tetragonal MgPPt5 [P4/mmm] | AM05 | average DOS within approximately ±0.4 eV of the Fermi level 0.420 states/eV per atom
Sc5Pd2As [Fmmm], neutral Pd vacancy, 32-atom cell | r²SCAN+SOC | average DOS within approximately ±0.4 eV of the Fermi level 0.887 states/eV per atom
cubic Al2CMo3 [P4_132], cadmium atom occupying an aluminum lattice site (CdAl), 1 out of 8 | DFT (LDA) | average DOS within approximately ±0.4 eV of the Fermi level 0.646 states/eV per atom
IrCu3 [P63/mmc] | r²SCAN+SOC | average DOS within approximately ±0.4 eV of the Fermi level 0.834 states/eV per atom
trigonal AsSb4Te7 [P-3m1], chlorine atom occupying a tellurium lattice site (ClTe) (site 4 of 4), with 14.3% chlorine | rVV10 | average DOS within approximately ±0.4 eV of the Fermi level 0.404 states/eV per atom
Ti5GaSi2 [I4/mcm], neutral Ga vacancy, 32-atom cell | DFT-HSE06 | average DOS within approximately ±0.4 eV of the Fermi level 0.799 states/eV per atom
hexagonal Co7P4 [P-6m2], neutral missing cobalt atom (VCo) (12-fold site), 33-atom simulation cell | DFT-PBEsol | average DOS within approximately ±0.4 eV of the Fermi level 0.841 states/eV per atom | cell spin magnetic moment 0.000 μ_B | highest spin moment of any atom 0.000 μ_B
cubic AuCa4Mg [F-43m], silver atom occupying a magnesium lattice site (AgMg), 1 out of 4 | DFT-r2SCAN | average DOS within approximately ±0.4 eV of the Fermi level 0.846 states/eV per atom
tetragonal As2La2O2PdZn [P-4m2], sulfur atom occupying an arsenic lattice site (SAs), 1 out of 8 | vdW-DF3-opt2 | average DOS within approximately ±0.4 eV of the Fermi level 0.318 states/eV per atom
orthorhombic Ba3CaMg [Cmcm] | DFT-r2SCAN | average DOS within approximately ±0.4 eV of the Fermi level 1.360 states/eV per atom
TaMoN [P4/nmm] | AM05 | average DOS within approximately ±0.4 eV of the Fermi level 0.280 states/eV per atom
trigonal ordered PtSSe0.75Te0.25 [P3m1], neutral missing sulfur atom (VS) (site 4 of 4), 36-atom simulation cell | DFT-r2SCAN | average DOS within approximately ±0.4 eV of the Fermi level 0.206 states/eV per atom